First-principles data

Q: What does DFT-r2SCAN give for a near-interface V_Si at SiO$_2$/4H-SiC(1$\bar{1}$00) (1.0 Å into the 4H-SiC from interface 1, at a site bonded to 3 C + 1 O) (remark: one site in one model; one charge is only metastable; the defect moves or rebonds away from this site; includes a wider rearrangement of the stack; not converged with the cell's size; the same calculation in HSE06 missed its lab check)?
A: The defect level (+3/+2) above E$_V$ of 4H-SiC is -0.27 eV.